With r2SCAN+rVV10, we obtain for a film of NaCl(110) (Fm-3m) on Bi₂O₂Se(103) (I4/mmm) an interfacial work of separation of 0.470 J/m2, a shortest interatomic distance across the interface of 2.28 Å and a dipole-induced potential shift at the interface of -0.603 eV. Calculations on Pnma Li3PO4(101) on F-43m InP(100) with r2SCAN+rVV10 yield an interfacial work of separation of 0.780 J/m2, a shortest interatomic distance across the interface of 2.18 Å and a dipole-induced potential shift at the interface of -0.839 eV. Calculations on Fm-3m NaCl(100) on C2/m Y2Si2O7(110) with r2SCAN+rVV10 with HSE06 band edges yield a VBM of NaCl relative to Y₂Si₂O₇ of -0.307 eV and a CBM of NaCl relative to Y₂Si₂O₇ of -0.239 eV. With DFT (r2SCAN), we obtain for the (116) facet of Be₃Ir₄Si (I4/mmm, No. 139) a work function of 5.0 eV. With r2SCAN+rVV10, we obtain for a film of CdBr₂(0001) (P6₃mc) [4H polytype] on BN(0001) (P6₃/mmc) an interfacial work of separation of 0.273 J/m2, a shortest interatomic distance across the interface of 3.46 Å and a dipole-induced potential shift at the interface of 0.164 eV. With r2SCAN+rVV10 with HSE06 band edges, we obtain for a bilayer with ZrS₃ on top of CdI₂ (remark: this method failed a lab check: barrier for holes) a VBM of CdI₂ relative to ZrS₃ of -0.0303 eV. Calculations on Fm-3m NaBr(110) on Fm-3m K2Te(110), fit 2 with r2SCAN+rVV10 yield an interfacial work of separation of 0.511 J/m2, a shortest interatomic distance across the interface of 2.99 Å and a dipole-induced potential shift at the interface of -0.218 eV. With r2SCAN+rVV10 with HSE06 band edges, we obtain for Fm-3m SrF2(111) on R-3c AlF3(01-12) a VBM of SrF₂ relative to AlF₃ of 1.34 eV and a CBM of SrF₂ relative to AlF₃ of -0.334 eV. With r2SCAN+rVV10, we obtain for a film of CdS(110) (F-43m) on YCuO₂(11-22) (P6₃/mmc), lattice match 2 an interfacial work of separation of 0.925 J/m2, a shortest interatomic distance across the interface of 2.14 Å and a dipole-induced potential shift at the interface of 0.619 eV. Calculations on Sb(0001)/β-gallia-type Ga₂O₃(100) with r2SCAN+rVV10 with HSE06 band edges yield an n-SBH of 0.707 eV. With r2SCAN+rVV10, we obtain for a film of Ti(10-10) (P6₃/mmc) on Al₂O₃(01-12) (R-3c), lattice match 2 (remark: this method failed a lab check: work of separation) an interfacial work of separation of 2.54 J/m2. With r2SCAN+rVV10 with HSE06 band edges, we obtain for a KTaO₃(110) (Pm-3m)/PbTiO₃(100) (P4mm) junction, lattice match 2 a VBM of KTaO₃ relative to PbTiO₃ of -2.59 eV and a CBM of KTaO₃ relative to PbTiO₃ of -2.02 eV. Calculations on V(110) on Sr-ended SrHfO3(010) (orthorhombic perovskite structure) with r2SCAN+rVV10 yield an interface spacing of 2.39 Å. With r2SCAN+rVV10 with HSE06 band edges, we obtain for a BiVO₄(11-1) (C2/c)/NdNbO₄(110) (C2/c) junction (remark: 4f levels left out) a VBM of BiVO₄ relative to NdNbO₄ of 0.601 eV and a CBM of BiVO₄ relative to NdNbO₄ of -1.44 eV. Calculations on LiTa₃O₈(110) (C2/c) covered by Au(110) (Fm-3m) with r2SCAN+rVV10 with HSE06 band edges (remark: this method failed a lab check: a barrier's change between two metals on one substrate) yield an n-SBH of 0.981 eV and a p-SBH of 3.92 eV. With HSE06 + spin-orbit coupling, we obtain for the CdTe/ZnₓMg₁₋ₓTe (x = 0.25) heterojunction, strained to CdTe (001) a CBM of Zn₀.₂₅Mg₀.₇₅Te relative to CdTe of 0.771 eV, a VBM of CdTe relative to Zn₀.₂₅Mg₀.₇₅Te of 0.433 eV, a calculated band gap Eg of CdTe of 1.27 eV and a calculated band gap Eg of Zn₀.₂₅Mg₀.₇₅Te of 2.47 eV. With r2SCAN+rVV10, we obtain for the NbSe₂/monolayer MoSe₂ junction an unrelaxed W_sep of 0.309 J/m2, an interface distance d of 3.40 Å, a contact work function of 5.81 eV and a vacuum level with the sheet relative to that without it of -0.337 eV. Calculations on Nb₂CP MAX phase with DFT (r2SCAN) yield a formation energy from the elements of -0.9 eV per atom. In experiments on Mo on Si, the Schottky barrier for electrons is 0.68 eV (single crystal, (111) face, n-type, I-V) and the Schottky barrier for holes is 0.42 eV (p-type Si). Calculations on Mo on Si(111) with r2SCAN with HSE06 band edges yield an n-SBH of 0.465 eV and a p-SBH of 0.654 eV. Calculations on Hf₅Si₃N (P6₃/mcm, No. 193) (partner: MgO(001)) with r2SCAN+rVV10 yield a work of adhesion Wad on MgO(001) (r2SCAN+rVV10) of 1.10 J/m2 and a ratio of work of adhesion to work of cohesion for the interface with MgO(001) (DFT, r2SCAN+rVV10) of 0.21. With r2SCAN+rVV10, we obtain for C2/m CuAl(001) on F-43m ZnTe(100), fit 2 a shortest interatomic distance across the interface of 2.52 Å and a dipole-induced potential shift at the interface of 0.0736 eV. Calculations on SnZr₂InTe₂ (P-4m2, No. 115) (partner: SrTiO3(001)) with r2SCAN+rVV10 with HSE06's edges yield an n-type Schottky barrier height on SrTiO₃(001) (r2SCAN+rVV10 with HSE06 band edges) of 1.74 eV and a hole Schottky barrier in contact with SrTiO₃(001) from r2SCAN+rVV10 using HSE06 band edges of 1.62 eV. With r2SCAN+rVV10 with HSE06 band edges, we obtain for a ZnO(11-20) (P6₃mc)/SrMnO₃(100) (Pm-3m) junction a VBM of ZnO relative to SrMnO₃ of 0.0597 eV and a CBM of ZnO relative to SrMnO₃ of 0.631 eV. With DFT (r2SCAN), we obtain for BeNi₈Mn₇ (Pm-3m, No. 221) an epitaxial strain on MgAl₂O₄(001) (best simple symmetry-preserving lattice match) of 0.90 %.